Calculated properties

Task: estimate the DFT-r2SCAN result for cleavage through a sheet of Si on Ti sites in the (100) plane of TiN (Fm-3m) (2.79 Si per nm² or 1 per 4 primitive cells of the plane, neutral cell, cut between atomic planes 2.12 Å apart, with Ti and N outermost on both sides, with Si on the relaxed surface after cleaving).
Answer: E_vac − EF (of the face with Si) 3.0 eV